First-principles data

Formula & Symmetry & Theory & Result \\
\hline
monoclinic RhBiSb & No. 14 & r²SCAN & states at Fermi level with spin-orbit coupling 0.10 per eV per atom \\
orthorhombic Mg$_{6}$Pd$_{5}$Pt & No. 65 & r²SCAN & permittivity at 633 nm (ε1) -9.8; permittivity at 633 nm (ε2) 9.9 \\